Simulation summary

A Ga atom (bonded to 5 O at 1.84 to 2.05 Å) in amorphous InGaZnO4 of low density (5.53 g/cm³) (defect-free, quenched sample 7) was studied in LAK on r2SCAN geometries (remark: such values missed their lab check; a learned potential made the glass), where its quadrupole interaction constant C_Q of the ⁷¹Ga nucleus equals -12.1 MHz.
Within r2SCAN+rVV10, a vacuum-separated Hf₀.₅Zr₀.₅O₂ (110) slab containing 8 cation planes and constructed from the non-centrosymmetric orthorhombic structure (space group Pca2_1) (polarization along the c axis, alternating Hf/Zr layers, coverage of 1 HF per 37 Å² on each surface) (remark: not checked against measurements) is found to have a surface energy σ (mean of both faces, relative to the crystal and free HF at 0 K) of 0.71 J/m^2, an energy above the monoclinic bulk (space group P21/c), with HF referenced to the free molecule at 0 K of 244.6 meV per cation, a parent-crystal ΔE vs. bulk monoclinic (P21/c) of 39.3 meV per cation and an average adsorption energy E_ads per HF molecule, referenced to the clean slab (negative if favourable) of -2.868 eV.
the gas-phase reaction e + CH₃CF₃ → CH₃⁺ + CF₃ + 2e (parent molecule: 1,1,1-trifluoroethane) was studied in B2GP-PLYP-D3(BJ)//ωB97X-D3(BJ) (remark: this method's mean absolute error is over its lab check's limit), where its 0 K thermochemical limit for the reaction equals 14.03 eV.
Within transition-state theory on optB88-vdW//r2SCAN+rVV10, the reaction [S]* + HfCl4 → Cl* + [S]HfCl3* at a full inhibitor layer of benzenethiol (bound by PhSH → C6H5* + S* + ½ H2; 1.9 per nm²) on bare Ru(0001) (1.57 nm² cell, gas at 10 Pa) (remark: not checked against measurements; an unconfirmed saddle; with estimated vibrations) is found to have a log10 k_fwd (k_fwd in s⁻¹, adsorbed reactant) at 250 °C of 9.1.
The reaction Si-H + HF → Si-F + H2 of one molecule with one Si-H bond in non-crystalline SiC hydrogenated to 42 at.% H (cell formula Si₄₀C₄₄H₆₀) (for one typical Si–H bond of length 1.51 Å, with Si bound to 1 H and 3 C and the departing H bound to 1 Si) was studied in r2SCAN+rVV10 (remark: not checked against measurements; the glass is a bond-switching model), where its pre-reactive complex energy relative to the separated reactants (free molecule and empty glass) equals -0.37 eV.
Within r2SCAN+rVV10, a vacuum-separated ZrO₂ (011) slab containing 8 cation planes and constructed from the non-centrosymmetric orthorhombic structure (space group Pca2_1) (Ps along c, 1 × (NH₂⁻ on the + face, H⁺ on the − face) adsorbed per cell of area 38 Å²) (remark: not checked against measurements) is found to have a mean QTAIM charge of the cations in cation plane 7 from the surface at the positive end of the polarization of 2.69 e and a mean QTAIM charge of the cations in cation plane 8 from the surface at the positive end of the polarization of 2.62 e.
Within HSE06 ΔSCF on r2SCAN+rVV10 geometries, a surface Hf atom (bonded to 3 O and 3 F, and to Cl of the adsorbate; 2.2 Å below the adsorbate-free surface's top heavy atom) beside intact adsorbed SiMe3Cl on surface-fluorinated (1̄11)-oriented monoclinic HfO₂ (fluorine areal density 18.3 nm⁻²) (adsorption density 0.76 nm⁻²) (remark: its lab check passed, but had no case like this; the surface is metastable, as it has a lower form; its calibration, in a metal, may not carry over; a bond of the surface opens; less sure for a transition metal in a compound) is found to have a Hf 4f7/2 core-level binding energy (CLBE, from the surface's pre-adsorption vacuum level, aligned to one measured peak) of 24.79 eV.
Within ωB97M-V/C-PCM//B3LYP-D4, Ge–Ge bond cleavage by water in the Ge cluster model Ge(GeH₃)₃-GeH₃ in the aqueous phase (model with 3 extra explicit waters, reacting directly in pure water without forming an adduct) (remark: this method missed its lab check; rough, as its top isn't a saddle; ωB97M-V's barriers for Ge and SiGe are far above those from measured etch rates) is found to have a Gibbs energy of activation at 25 °C taken as the largest increase from the reactants or any preceding minimum of 217.4 kJ/mol and a log10 of the pseudo-first-order Eyring rate constant per bond in s⁻¹ at 25 °C in pure water of -25.3.
the SiCl₃I/HfSi(210) adsorption system (Si-terminated surface, crystal axes chosen so that b < c < a) was studied in r2SCAN+rVV10//rev-vdW-DF2 (remark: the same calculation in rev-vdW-DF2 missed its lab check; an adsorbate has partly split), where its binding energy to the surface (negative if bound) equals -2.08 eV and its E_form using HCl, SiH₄, HI and H₂ gases as references equals -5.22 eV.
Within rev-vdW-DF2, the cleavage of adsorbed SiBr₃Cl into adsorbed SiBr₃ and one Cl adatom on the Si-terminated (021) face of TiSi₂ in the C49 structure (lattice constants ordered a < c < b) (remark: this method missed its lab check) is found to have a transition-state energy relative to the adsorbed reactant of 0.51 eV and a saddle-point energy with respect to the gaseous reactant of 0.07 eV.
Within transition-state theory with Eckart tunneling on ωB97M-V//ωB97X-D3(BJ), the gas-phase reaction MoH2Cp2 + Si(NH2)3 → MoHCp2 + SiH(NH2)3 (second reactant: a molecular model of a K centre, which is a threefold Si with an unpaired electron; surface modeled: silicon nitride) (remark: not checked against measurements; overstated, as the saddle lies below the reactants) is found to have a log10 of the per-collision reaction probability at 100 °C in the high-pressure limit of 0.0, a log10 of the per-collision reaction probability at 200 °C in the high-pressure limit of -0.1, a log10 of the per-collision reaction probability at 300 °C in the high-pressure limit of -0.6 and a log10 of the per-collision reaction probability at 400 °C in the high-pressure limit of -1.3.
oxygen interstitial (O_i) in a-In-Ga-Zn-O with In:Ga:Zn = 2:1:3 (at a site where it rests at charge 0 as a peroxide ion, with O bonded to Ga at 1.91 Å, In at 2.38 Å, and O bonded to Zn at 2.01 Å, Zn at 2.02 Å, Zn at 2.15 Å) was studied in HISS (remark: a learned potential made the glass; not checked against measurements, and a related check on crystals missed; a single hole may be bound too weakly; one site in one model; includes a lasting rearrangement of the glass), where its effective electron correlation energy (U) equals -1.76 eV.